## NHNH adsorbed on the Ru (10-11) facet
optB88-vdW//rev-vdW-DF2 results
remark: the same calculation in rev-vdW-DF2 missed its lab check
ΔE_ads (negative for stable adsorption): -3.32 eV
energy of formation from NH₃(g) and H₂(g): -0.15 eV

## Si2H6 adsorbed on Si-terminated ZrSi2(021) (axes c < a < b)
r²SCAN+rVV10//rev-vdW-DF2 results
remark: the same calculation in rev-vdW-DF2 missed its lab check; a pose with a barely broken bond is lower; some starts fell apart, so it may be short-lived
ΔE_ads (negative for stable adsorption): -0.53 eV
energy of formation from SiH₄(g) and H₂(g): -0.41 eV

## atomic F adsorbed on Al-terminated RuAl(100) precovered with 11.2 F per nm², simulation cell of 1.07 nm² in the surface plane
optB88-vdW//rev-vdW-DF2 results
remark: the same calculation in rev-vdW-DF2 missed its lab check on clean surfaces; the surface itself rearranges; the layer rearranges into a higher form than its reference, and a lower one may exist
ΔE_ads (negative for stable adsorption): -5.09 eV
change in adsorbate binding energy from the clean surface (positive = weakened, negative = strengthened): 0.88 eV

## HF/chlorinated rutile-TiO₂(110) (Cl_t 2.6 nm⁻², Cl_br 2.6 nm⁻²), molecular adsorbate, areal density 0.87 nm⁻²
RPA@PBEsol//r²SCAN+rVV10 results
remark: not checked against measurements; depends on the slab's thickness
binding energy to the surface (negative if bound): -0.65 eV

## N2O adsorbed on fluorinated α-Al2O3(0001), with 15.3 bridging F per nm², coverage 0.73 per nm², intact
RPBE-D3//r²SCAN+rVV10 results
remark: not checked against measurements
binding energy to the surface (negative if bound): -0.16 eV

## Rh(CH₂CHCH₂)₃ adsorbed on Rh(111) with an O precoverage of 5.1 nm⁻², simulation cell of 1.57 nm² in the surface plane
optB88-vdW//rev-vdW-DF2 results
remark: the same calculation in rev-vdW-DF2 missed its lab check on clean surfaces
ΔE_ads (negative for stable adsorption): -1.41 eV

## octafluorocyclobutane adsorbed on a free monolayer of MoS2, molecular adsorbate, areal density 0.72 nm⁻²
r²SCAN+rVV10 results
remark: not checked against measurements
binding energy to the surface (negative if bound): -0.34 eV

## MoCl5 adsorbed on α-cristobalite SiO2(101) with 4.9 single silanols per nm², coverage 0.61 per nm², intact
rev-vdW-DF2//r²SCAN+rVV10 results
remark: the same calculation in r2SCAN+rVV10 missed its lab check
binding energy to the surface (negative if bound): -0.79 eV

## AlEt3 adsorbed on TiN(111), with a full layer of O in the places of the next N, and H on one O in three, molecular adsorbate, areal density 1.08 nm⁻²
r²SCAN+rVV10 results
remark: not checked against measurements; an idealized termination; counts from the monomer, though the vapour can be largely dimers
binding energy to the surface (negative if bound): -1.79 eV

## H2O2 adsorbed on bare Si(100), with buckled dimers (p(2×2)), coverage 0.85 per nm², intact
RPBE-D3//r²SCAN+rVV10 results
remark: the same calculation in r2SCAN+rVV10 missed its lab check; at best metastable, as a reacted form is lower in r2SCAN+rVV10
binding energy to the surface (negative if bound): -0.74 eV

## CO adsorbed on Mo(110), with half a layer of O in threefold hollows (2×1), coverage 0.89 per nm², intact
r²SCAN+rVV10 results
remark: not checked against measurements
binding energy to the surface (negative if bound): -1.37 eV

## AlEt3 adsorbed on β-Si3N4(0001) with 6.0 OH and 6.0 NH per nm², coverage 0.67 per nm², intact
RPBE-D3//r²SCAN+rVV10 results
remark: not checked against measurements; counts from the monomer, though the vapour can be largely dimers; the surface is metastable, as it has a lower form
binding energy to the surface (negative if bound): -1.03 eV

## hexafluorobutadiene adsorbed on fluorinated β-Ga2O3(010), with 2.9 terminal F and 8.7 bridging F per nm², coverage 0.73 per nm², intact
rev-vdW-DF2//r²SCAN+rVV10 results
remark: not checked against measurements; the surface is metastable, as it has a lower form
binding energy to the surface (negative if bound): -0.64 eV

## benzotriazole adsorbed on Ir(111), with a quarter layer of O in fcc hollows (2×2), molecular adsorbate, areal density 0.98 nm⁻²
vdW-DF2 results
remark: not checked against measurements
binding energy to the surface (negative if bound): -1.23 eV

## SiH₃CH₃ adsorbed on the W (110) facet
rev-vdW-DF2 results
remark: this method missed its lab check
ΔE_ads (negative for stable adsorption): -2.84 eV
E_form (ref. CH₄(g), SiH₄(g), H₂(g)): -2.59 eV

## Si(nPr)(OMe)3 adsorbed on Si0.5Ge0.5(100)-(2×1), with one H on each dimer atom, molecular adsorbate, areal density 0.41 nm⁻²
r²SCAN+rVV10 in VASP results
remark: not checked against measurements; one random arrangement of the alloy
binding energy to the surface (negative if bound): -0.52 eV

## HF on Al-terminated γ-TiAl(110)
r²SCAN+rVV10//rev-vdW-DF2 results
remark: the same calculation in rev-vdW-DF2 missed its lab check; some starts fell apart, so it may be short-lived; the slab's lower magnetic state isn't used
ΔE_ads (negative for stable adsorption): -0.28 eV

## SiH₃CH₃ on Co/Si-terminated CoSi(100)
rev-vdW-DF2 results
remark: this method missed its lab check
ΔE_ads (negative for stable adsorption): -1.22 eV
E_form (ref. CH₄(g), SiH₄(g), H₂(g)): -0.97 eV

## MoF₆/Ge(100) adsorption system, bare p(2×2) substrate with buckled dimers, molecular adsorbate, areal density 0.78 nm⁻²
HSE06-D3//r²SCAN+rVV10 results
remark: the same calculation in r2SCAN+rVV10 missed its lab check; the program warned about an electronic state; partly dissociated, with a bond stretched by over 18%; the gap nearly closes, so it's sensitive to the cell and method
binding energy to the surface (negative if bound): -2.27 eV

## MoF₆ adsorbate on 4H-SiC(0001) with a complete Si–OH termination layer, molecular adsorbate, areal density 1.02 nm⁻²
RPBE-D3//r²SCAN+rVV10 results
remark: not checked against measurements; the gap nearly closes, so it's sensitive to the cell and method; an idealized termination
binding energy to the surface (negative if bound): -0.30 eV

## SiH3(NMe2) adsorbed on bare wurtzite ZnO(10-10), molecular adsorbate, areal density 0.75 nm⁻²
HSE06-D3//r²SCAN+rVV10 results
remark: not checked against measurements; at best metastable, as a reacted form is lower in r2SCAN+rVV10
binding energy to the surface (negative if bound): -1.58 eV

## HCl adspecies on the Si termination of tetragonal MoSi₂(112)
RPBE//rev-vdW-DF2 results
remark: the same calculation in rev-vdW-DF2 missed its lab check
ΔE_ads (negative for stable adsorption): 0.01 eV

## ring-closed CH₂CH₂CH₂CHCH adsorbed on the silicon-terminated (111) face of CoSi₂
r²SCAN+rVV10//rev-vdW-DF2 results
remark: the same calculation in rev-vdW-DF2 missed its lab check
ΔE_ads (negative for stable adsorption): -1.06 eV
energy of formation from CH₄(g) and H₂(g): 4.36 eV

## freestanding WS₂ monolayer with adsorbed CH₄, molecular adsorbate, areal density 0.72 nm⁻²
HSE06-D3//r²SCAN+rVV10 results
remark: not checked against measurements
binding energy to the surface (negative if bound): -0.18 eV

## SiH3(NMe2) adsorbed on bare MgO(100), coverage 0.71 per nm², intact
ωB97M-V//r²SCAN+rVV10 results
remark: not checked against measurements
binding energy to the surface (negative if bound): -1.17 eV

## Zr(NMe2)4 adsorbed on hydroxylated monoclinic HfO2(-111), with 2.3 terminal OH, 2.3 bridging OH and 2.3 H2O per nm², coverage 0.76 per nm², intact
r²SCAN+rVV10 results
remark: not checked against measurements; at best metastable, as a reacted form is lower in r2SCAN+rVV10
binding energy to the surface (negative if bound): -1.79 eV

## Hf(NMe2)4 adsorbed on bare In0.5Ga0.5As(110), molecular adsorbate, areal density 0.51 nm⁻²
rev-vdW-DF2//r²SCAN+rVV10 results
remark: the same calculation in r2SCAN+rVV10 missed its lab check; the alloy is an ordered stand-in
binding energy to the surface (negative if bound): -1.47 eV

## cyclo[CH(SiI3)CHCHCHCH] adsorbed on Ni/Si-terminated NiSi(010) (axes b < a < c)
r²SCAN+rVV10//rev-vdW-DF2 results
remark: the same calculation in rev-vdW-DF2 missed its lab check
ΔE_ads (negative for stable adsorption): -2.98 eV
energy of formation from HI(g), SiH₄(g), CH₄(g) and H₂(g): 1.51 eV

## SiMe3(NMe2) adsorbed on diamond(100)-(2×1), with one H on each dimer atom, molecular adsorbate, areal density 0.99 nm⁻²
r²SCAN+rVV10 results
remark: not checked against measurements
binding energy to the surface (negative if bound): -0.53 eV

## pyridine adsorbed on hydroxylated monoclinic ZrO2(-111), with 4.5 bridging OH per nm², molecular adsorbate, areal density 0.75 nm⁻²
RPA@PBEsol//r²SCAN+rVV10 results
remark: not checked against measurements
binding energy to the surface (negative if bound): -1.09 eV

## SiH(NMe2)3 adsorbed on bare amorphous InGaZnO4, molecular adsorbate, areal density 0.86 nm⁻²
r²SCAN+rVV10 results
remark: not checked against measurements; one small patch, and a learned potential made the glass; at best metastable, as a reacted form is lower in r2SCAN+rVV10; a bond of the surface opens
binding energy to the surface (negative if bound): -2.84 eV

## Ni(CO)₄ on Al/Ni-terminated NiAl(110)
r²SCAN+rVV10//rev-vdW-DF2 results
remark: the same calculation in rev-vdW-DF2 missed its lab check
ΔE_ads (negative for stable adsorption): -0.79 eV
formation energy ΔE_f with respect to solid nickel and gaseous CH₄, H₂O and H₂: 8.53 eV